Computed values

At the r2SCAN level, Ba3Pd4Zn2 (C2/m) shows a colour CIELAB (L*) of 72, a colour CIELAB (a*) of 3, a colour CIELAB (b*) of 0.00 and a colour CIELAB (C*) of 3.
According to r2SCAN, ZrFeCoSi2 (I-4m2) has a colour CIELAB (L*) of 71, a colour CIELAB (a*) of 4, a colour CIELAB (b*) of 1 and a colour CIELAB (C*) of 4.
According to r2SCAN, La3Au2Zn (Cmmm) has a colour CIELAB (L*) of 84, a colour CIELAB (a*) of -7, a colour CIELAB (b*) of 8 and a colour CIELAB (C*) of 11.
At the r2SCAN level, La2RhGa4Sn2 (I4/mmm) shows a colour CIELAB (L*) of 79, a colour CIELAB (a*) of 2, a colour CIELAB (b*) of -1 and a colour CIELAB (C*) of 2.
According to r2SCAN, CaMg6Ga6 (Immm) has a colour CIELAB (L*) of 90, a colour CIELAB (a*) of 2, a colour CIELAB (b*) of 2 and a colour CIELAB (C*) of 2.
At the r2SCAN level, Y4CuZn2Al (R-3m) shows a colour CIELAB (L*) of 76, a colour CIELAB (a*) of -1, a colour CIELAB (b*) of 0.00 and a colour CIELAB (C*) of 1.
According to r2SCAN, WRu2P (P4/mmm) has a colour CIELAB (L*) of 83, a colour CIELAB (a*) of -4, a colour CIELAB (b*) of 5 and a colour CIELAB (C*) of 6.
At the r2SCAN level, HfPd12In3 (P4/mmm) shows a colour CIELAB (L*) of 85, a colour CIELAB (a*) of -3, a colour CIELAB (b*) of 7 and a colour CIELAB (C*) of 8.
According to r2SCAN, TbNiGe (Pnma) has a colour CIELAB (L*) of 71, a colour CIELAB (a*) of 2, a colour CIELAB (b*) of 2 and a colour CIELAB (C*) of 3.
According to r2SCAN, AuAsTeO6 (P-31c) has a colour CIELAB (L*) of 45, a colour CIELAB (a*) of -3, a colour CIELAB (b*) of 6 and a colour CIELAB (C*) of 7.
According to r2SCAN, La3HfPd12 (P4/mmm) has a colour CIELAB (L*) of 79, a colour CIELAB (a*) of -3, a colour CIELAB (b*) of 2 and a colour CIELAB (C*) of 4.
At the r2SCAN level, Ti5PtZn2 (I4/mmm) shows a colour CIELAB (L*) of 76, a colour CIELAB (a*) of 4, a colour CIELAB (b*) of 2 and a colour CIELAB (C*) of 5.